Calculated properties

K2CeYTe4 [P2/m] was studied in r2SCAN+rVV10, where its calculated band gap E_g equals 1.03 eV.